| formula | system | method | remark | result |
|---|---|---|---|---|
| Mg at an Ti site in a-Ti42C17N41 | mean over sites | r²SCAN | not checked against measurements; a learned potential made the glass; only 2 sites gave a value; sites were chosen for an easy hop of the host's atom | E_b(solute–V_Ti), neighbouring pair, positive for attraction 0.36 eV; ΔQ relative to Ti self-diffusion (ΔE_m − E_b, vacancy mechanism, E_b > 0 for attraction) -1.47 eV |
| Hf at an Ti site in a-Ti47N33O20 | mean over sites | r²SCAN | not checked against measurements; a learned potential made the glass; sites were chosen for an easy hop of the host's atom | E_b(solute–V_Ti), neighbouring pair, positive for attraction 0.29 eV; ΔE‡ for the hop into a neighboring Ti vacancy 0.92 eV; ΔQ relative to Ti self-diffusion (ΔE_m − E_b, vacancy mechanism, E_b > 0 for attraction) -0.29 eV |